DFT results

EAM (force field) gives CsCl-type CoAl a G_VRH of 30.33 GPa, a Young's modulus (Voigt–Reuss–Hill average) of 84.50 GPa, a C11 of 140.6 GPa, a C12 of 126.8 GPa and a C44 of 71.42 GPa. In the lab, CoAl (Pm-3m) shows a Young's modulus of 294 GPa (B2).

DFT (PBEsol) gives TiO2 in C2/c a G_VRH of 9.06 GPa, a Young's modulus (Voigt–Reuss–Hill average) of 24.53 GPa, a VRH Poisson's ratio of 0.354, an isotropic aggregate V_P of 3.845 km s⁻¹ and a shear sound speed (polycrystalline) of 1.830 km s⁻¹. Experimentally, TiO2 (phase not stated) has a Young's modulus of 283 GPa (298 K, isotropic average from single-crystal elastic constants) and a Poisson's ratio of 0.28 (polycrystal, 298 K). Experimentally, TiO2 (rutile, P42/mnm) has a shear modulus of 110 GPa (298 K), a longitudinal speed of sound of 9.21 km/s and a transverse speed of sound of 5.04 km/s.

PET-OMat-S (machine-learned potential) gives Cu2CoMnO4 in I-4m2 (remark: doubtful: it relaxed to a cell whose proportions differ from the given one's by over 8%) a G_VRH of 41.79 GPa, a Young's modulus (Voigt–Reuss–Hill average) of 112.6 GPa, a C11 of 266.9 GPa, a C12 of 185.1 GPa, a C13 of 92.54 GPa and a C33 of 94.29 GPa.

PET-OMat-S+D3(BJ) (machine-learned potential) gives In4Ga3AlN8 in Pm a G_VRH of 74.21 GPa, a Young's modulus (Voigt–Reuss–Hill average) of 190.8 GPa, a VRH Poisson's ratio of 0.285, a Vickers hardness (empirical model) of 11.21 GPa, an isotropic aggregate V_P of 6.285 km s⁻¹ and a shear sound speed (polycrystalline) of 3.446 km s⁻¹.

r2SCAN+rVV10 gives diamond-cubic Ge in Fd-3m a G_VRH of 54.87 GPa, a Young's modulus (Voigt–Reuss–Hill average) of 132.5 GPa, a C11 of 129.1 GPa, a C12 of 48.52 GPa and a C44 of 67.45 GPa. When Ge (Fd-3m) is measured, the shear modulus is 52 GPa (300 K), the Young's modulus is 129 GPa, the C11 is 129 GPa (cubic, single crystal, 298 K), the C12 is 48.26 GPa (diamond, single crystal, 298 K, adiabatic) and the C44 is 67.1 GPa (diamond structure).

PET-OMat-S (machine-learned potential) gives rock-salt GeS in Fm-3m a G_VRH of 37.45 GPa, a Young's modulus (Voigt–Reuss–Hill average) of 93.93 GPa, a C11 of 160.1 GPa, a C12 of 15.48 GPa, a C44 of 23.31 GPa and a VRH Poisson's ratio of 0.254.

PET-MAD-S 1.6 (machine-learned potential) gives ordered Hf0.5Ti0.5Se2 in Pc a G_VRH of 36.24 GPa, a Young's modulus (Voigt–Reuss–Hill average) of 95.40 GPa, a VRH Poisson's ratio of 0.316, an isotropic aggregate V_P of 4.410 km s⁻¹, a shear sound speed (polycrystalline) of 2.287 km s⁻¹ and a θ_D from elastic constants of 273.4 K.

EAM (force field) gives Fe4Pt in I4/mmm a G_VRH of 86.41 GPa, a Young's modulus (Voigt–Reuss–Hill average) of 228.0 GPa, a VRH Poisson's ratio of 0.319, an isotropic aggregate V_P of 5.228 km s⁻¹, a shear sound speed (polycrystalline) of 2.693 km s⁻¹ and a θ_D from elastic constants of 395.9 K.